First-principles data

LAK on r2SCAN geometries run on a-In–Ga–Zn–O with cation ratio In:Ga:Zn = 1:2:1, H atom (neighbours Zn at 1.67 Å (which has 3 O), Ga at 1.86 Å (5 O); nearest O at 2.45 and 2.55 Å) at interstitial H (charge -1; as H on metal; nearest metals Zn at 1.7 Å, Ga at 1.9 Å, Ga at 2.5 Å, Ga at 2.8 Å and Zn at 3.1 Å) (remark: such values missed their lab check, which had only other elements; a learned potential made the glass; usually not the lowest form at this charge; includes a lasting rearrangement of the glass) finished: quadrupole coupling C_Q of ²H = 0.053 MHz, field-gradient asymmetry η = 0.31
HSE06 at r2SCAN's lattice run on GaN, hydrogen–scandium complex (H(i)–Sc(Ga)), charge -1, Cs symmetry, local vibrational mode: the 3rd highest of 4 finished: harmonic wavenumber = 1194 cm-1
HSE06 ΔSCF on r2SCAN+rVV10 geometries run on hydroxylated wurtzite ZnO(0001) (5.6 bridging OH/nm²), surface Zn atom (bonded to 3 O, and to F of the adsorbate; 1.2 Å below the adsorbate-free surface's top heavy atom) beside reacted HF (split into F (on Zn) and H (on O)), coverage 0.92 per nm² (remark: its lab check passed, but had no case like this; the slab has an unscreened polarization field; the slab's own field lowers the top's lines by roughly 0.2 eV against the substrate's; other products may be lower) finished: core-level Zn 2p3/2 binding-energy shift (relative to the substrate's own line) = 0.27 eV
HSE run on N dangling bond with three Ga back bonds close to the interface of Al2O3 on (0001) GaN, 1.1 Å into the GaN from interface 2, the N face, (000-1), of GaN against Al2O3, total charge 0, reaction: N• + H2 → N-H + H (remark: one path at one site in one model; the released atom ends up bonded, not free; a doubtful saddle; no saddle lies above both ends; not checked against measurements) finished: energy of the transition state relative to the neutral dangling bond alone and H2 in the gas = 0.68 eV
PW6B95-D3(BJ)//ωB97X-D3(BJ) run on initial complex formed between NbBr5 and SiCl2 in the gas phase en route to the insertion product Nb(SiBrCl2)Br4, singlet (remark: not checked against measurements) finished: enthalpy at 298 K relative to the separated reactants = -74.2 kJ/mol
rev-vdW-DF2 run on cyclo[C(CH2CH3)(SiI2)CHCHCHCH] adsorbed on Si-terminated IrSi(011) (axes b < a < c) finished: longest Si-I bond length within the adsorbate = 2.59 Å
r²SCAN run on amorphous ternary oxide containing indium and gallium in a mole ratio of 3 to 1, Ga atom (neighbours O at 1.81, 1.88 and 1.89 Å; nearest metal Ga at 3.29 Å; 1.84 Å from the defect) with the most spin in its sphere at an O vacancy (charge +1; the missing O was bonded to 2 In and 2 Ga; nearest metals Ga at 1.8 Å, Ga at 2.2 Å, In at 2.5 Å, In at 2.6 Å and In at 3.6 Å) (remark: a learned potential made the glass; it may ionize in a larger cell; this form is never the stable one in HSE06) finished: net s spin on the atom (in its PAW sphere) = 0.116 electrons, net p spin on the atom (in its PAW sphere) = 0.108 electrons, net d spin on the atom (in its PAW sphere) = 0.004 electrons
a collision-limit estimate on CCSD(T)//PBE0-D3(BJ) run on the gas-phase reaction Ir(CO)3(NO) → Ir(CO)3 + NO (remark: not checked against measurements) finished: log10 of an upper bound on the high-pressure rate constant in s⁻¹ (200 °C) = -1.0, log10 of an upper bound on the high-pressure rate constant in s⁻¹ (300 °C) = 2.6, log10 of an upper bound on the high-pressure rate constant in s⁻¹ (400 °C) = 5.0
harmonic transition-state theory on r2SCAN+rVV10//rev-vdW-DF2 run on reaction MoH2Cp2* → MoH2(Cp)* + (Cp)* on Mo(110) precovered with 11.4 O per nm², 1.75 nm² cell (remark: the same calculation in rev-vdW-DF2 missed its lab check on clean surfaces' barriers; the layer has a lower arrangement that the search missed; the barrier may be far too high, as the path may not begin at the reactant's lowest pose; may be too fast, as any rise to the separated fragments isn't counted) finished: log10 of the forward rate constant in s⁻¹ (200 °C) = -8.0, log10 of the forward rate constant in s⁻¹ (300 °C) = -4.2, log10 of the forward rate constant in s⁻¹ (400 °C) = -1.5, log10 of the reaction probability per collision from the gas (300 °C, if the layer doesn't block it) = -2.7
r2SCAN ΔSCF on r2SCAN+rVV10 geometries run on amorphous Al2O3 bearing 7.2 fluorine atoms per square nanometer, surface Al atom (bonded to 2 F and 2 O, and to C of the adsorbate; 1.0 Å below the adsorbate-free surface's top heavy atom) beside intact adsorbed InMe3, coverage 0.90 per nm² (remark: its lab check passed, but had no case like this; one small patch, and a learned potential made the glass; the surface is metastable, as it has a lower form; its calibration, in a metal, may not carry over; at best metastable, as a reacted form is lower; a bond of the surface opens) finished: core-level Al 2p3/2 binding energy (from the vacuum level of the adsorbate-free surface, calibrated to one measured line) = 81.03 eV
r2SCAN+rVV10 run on Sn adatom on suspended graphene with a V4 vacancy (a C atom plus its three nearest neighbours) (remark: not checked against measurements; a lower path may be missing; leaving the opening costs more) finished: barrier to pass through the sheet from where it lands = 1.64 eV
r2SCAN + spin-orbit coupling + Boltzmann transport with a constant mean free path run on Hf3Te2 (I4/mmm), r2SCAN structure (remark: the same calculation in r2SCAN missed its lab check; without dispersion, so weakly bound layers or chains may lie too far apart; so anisotropic that a polycrystal's value can lie far from the mean) finished: apparent carrier density from the size of the mean Hall coefficient at 295 K = 4.36 ×10²² cm⁻³, Hall mobility at 295 K per nm of mean free path = 0.518 cm²/(V s)
B2GP-PLYP-D3(BJ)//ωB97X-D3(BJ) run on gaseous Fe(C2H4)(CO)3, name: tricarbonyl(ethylene)iron (remark: not checked against measurements; a ground state's spin is unsure; spin-contaminated) finished: vertical ionization energy = 7.35 eV, adiabatic ionization energy = 6.82 eV, vertical electron affinity = 0.72 eV, adiabatic electron affinity = 2.03 eV
scalar-relativistic MP2 run on an isolated pair of neutral Al and La atoms, lowest electronic state found, spin-unrestricted (remark: unlike r2SCAN's) finished: net number of unpaired spins (0.25 Å apart) = 4, net number of unpaired spins (1.2 Å apart) = 0.00, net number of unpaired spins (2.4 Å apart) = 0.00
GGA-PBEsol run on MgO (Fm-3m), interstitial F, charge -1 finished: distance from F to Mg (the 4 nearest Mg) = 1.88 Å, stretching force constant between F and Mg (the 4 nearest Mg) = 8.7 eV/Å², distance from F to O (the 4 nearest O) = 2.17 Å, stretching force constant between F and O (the 4 nearest O) = 10.1 eV/Å²
r2SCAN+rVV10 run on amorphous SiO2 with 4.1 OH per nm², band of the rock of CH3 bonded to C (mixed with the N-C stretch of CH2 bonded to C and N; the 3rd highest in wavenumber of 4 such; 2 modes per cell) at the reacting site after the step O-H* + Hf(NEtMe)4 → O-Hf(NEtMe)3* + HNEtMe, 1.5 nm² cell (remark: not checked against measurements; one small patch, and a learned potential made the glass; the product may have lower forms) finished: infrared intensity (per cell, field normal to the surface) = 4.6 km/mol
r2SCAN+rVV10 run on wurtzite Al0.75Sc0.25N with Mg on 4.17% of the cation sites and Zr on 4.17% of the cation sites, stress-free, one quasi-random Al32Sc12Zr2Mg2N48 cell, single domain (remark: this method missed its lab check) finished: piezoelectric constant d33 = 18.9 pm/V, piezoelectric constant d31 = -7.0 pm/V, piezoelectric constant d15 = -2.9 pm/V, piezoelectric constant d33,f of a clamped film (along c) = 10.76 pm/V
PBE0-D3(BJ)//ωB97X-D3(BJ) run on gas-phase dissociation SnMeCl → SnMe + Cl (remark: not checked against measurements) finished: bond dissociation energy at 0 K = 3.98 eV
r2SCAN+rVV10 run on MeOH adsorbed on bare anatase TiO2(101), coverage 0.86 per nm², intact finished: deformation energy of the surface = 0.20 eV, deformation energy of the adsorbate = 0.02 eV, interaction energy of the deformed adsorbate and surface = -1.40 eV, nonlocal dispersion term of the adsorption energy = -0.20 eV, zero-point energy change on adsorption = 0.08 eV, highest harmonic wavenumber of the adsorbate = 3669 cm-1
r2SCAN+rVV10 run on free-standing (001) slab of polar orthorhombic (Pca21) HfO2 with 8 cation layers, polar axis c, bare, faces named by its polarization as cut (remark: not checked against measurements; the film left that phase as it relaxed, and what it became depends on the search) finished: mean bond length in cation layer 1 (counted from the polarization's positive face) = 2.053 Å, mean bond length in cation layer 2 (counted from the polarization's positive face) = 2.114 Å, mean bond length in cation layer 3 (counted from the polarization's positive face) = 2.121 Å, mean bond length in cation layer 4 (counted from the polarization's positive face) = 2.122 Å, mean bond length in cation layer 5 (counted from the polarization's positive face) = 2.122 Å, mean bond length in cation layer 6 (counted from the polarization's positive face) = 2.121 Å
PBE0-D3(BJ)//ωB97X-D3(BJ) run on electron-induced heterolytic cleavage GaCl3(C2H4) → GaCl2(C2H4)⁺ + Cl⁻ in the gas phase (remark: not checked against measurements) finished: thermochemical threshold energy at 0 K = 7.67 eV
r²SCAN run on amorphous InGaZnO4, Ga atom (bonded to 4 O; 3.10 Å from the defect) at an O vacancy (charge +2; the missing O was bonded to 1 In, 1 Ga and 1 Zn; nearest metals In at 1.7 Å, Zn at 2.1 Å, Zn at 3.0 Å, Ga at 3.1 Å and Ga at 3.4 Å) (remark: not checked against measurements; a learned potential made the glass; includes a lasting rearrangement of the glass; without the cell's charged background, about 0.2 eV higher per unit of positive charge; with the core hole its sign may differ) finished: initial-state Ga 1s binding-energy shift (relative to its element's mean in the defect-free film) = 0.33 eV, initial-state Ga 1s binding-energy shift (relative to the same atom without the defect) = 0.24 eV
DD-r2SCAN run on zinc blende Si0.5Ge0.5, silicon-site palladium (Pd(Si)), an ordered alloy, net spin 1 μB at charge -1 and 0 μB at charge -2 (remark: the spin is unsure; such barriers missed their lab check, and real ones can be far lower) finished: classical capture barrier from the configuration-coordinate curves (electron capture at charge -1) = 0.01 eV, Marcus capture barrier (electron capture at charge -1) = 0.01 eV, Marcus capture barrier (hole capture at charge -2) = 1.65 eV
r2SCAN+rVV10 run on antipolar orthorhombic (Pbca) ZrO2, clamped to the polar phase's (001) plane at +3% biaxial strain, in its own lowest orientation finished: effective coordination number of Zr = 6.8, mean bond length of Zr = 2.170 Å, effective coordination number of O = 3.4, mean bond length of O = 2.167 Å
rev-vdW-DF2 run on RuF3 on Al-terminated RuAl(100) with 7.4 C atoms per nm² preadsorbed, 1.07 nm² cell (remark: the surface itself rearranges; the layer rearranges into a lower form than its reference; the layer has a lower arrangement that the search missed; the search may have missed a lower arrangement of the layer) finished: shortest bond from adsorbate Ru to surface Al = 2.43 Å, shortest bond from adsorbate F to surface Al = 1.74 Å, longest Ru-F bond length within the adsorbate = 2.36 Å
rev-vdW-DF2 run on AlBrCl adsorbed on Al-terminated γ-TiAl(110) finished: shortest bond from adsorbate Al to surface Ti = 2.57 Å, shortest bond from adsorbate Al to surface Al = 2.82 Å, shortest bond from adsorbate Br to surface Al = 2.86 Å, shortest bond from adsorbate Cl to surface Al = 2.60 Å, Al-Br bond length within the adsorbate = 2.40 Å, Al-Cl bond length within the adsorbate = 2.26 Å
r2SCAN+rVV10//rev-vdW-DF2 run on surface reaction RuCl4(ads) + Zn(ads) → RuCl3(ads) + ZnCl(ads) on Ru(0001) (remark: this method puts whole depositions too far uphill) finished: reaction energy (each species adsorbed separately) = 0.64 eV
ωB97M-V/SMD//B3LYP-D4 run on aqueous GeH(GeH3)F-GeH3, before any attack on the bond shown by the dash finished: Ge-Ge Wiberg bond order (bond to the leaving group) = 0.97, intrinsic atomic orbital charge on the central Ge = 0.63 e, intrinsic atomic orbital charge on the leaving Ge = 0.28 e, HOMO energy = -9.342 eV, LUMO energy (may be a diffuse state) = 1.012 eV
r²SCAN run on Σ57 (227)[1-10] symmetric tilt grain boundary in CsCl-type IrAl finished: radius of the largest interstitial hole, to the nearest nucleus = 2.19 Å
r²SCAN run on W (Im-3m), interstitial O, in the lowest form on its migration path (remark: the same calculation in PBEsol missed its lab check) finished: relaxation volume = 9.4 Å³
optB88-vdW//r2SCAN+rVV10 run on bare Co(0001), reaction HfCl4 → HfCl3* + Cl* at a full inhibitor layer of acetylacetone (enol) (bound by Hacac → C5H7O2* + ½ H2; 2.7 per nm²), 1.47 nm² cell (remark: not checked against measurements; from a constrained structure, not a true saddle; the inhibitors move aside, over an unknown barrier; the top may be a constrained point on the way into the layer) finished: transition-state energy (relative to the separated reactants) = -0.47 eV, activation barrier (from the adsorbed state) = 0.03 eV, shift of the transition-state energy by the inhibitor (inhibited less uninhibited surface, each at its best site) = 1.28 eV
r2SCAN+rVV10 run on InCl3 on β-Si3N4(0001) with surface coverages of 6.0 NH2/nm² and 6.0 NH/nm², coverage 0.67 per nm², intact finished: net Bader charge on the adsorbate = -0.20 e, vacuum level shift on adsorption = 1.42 eV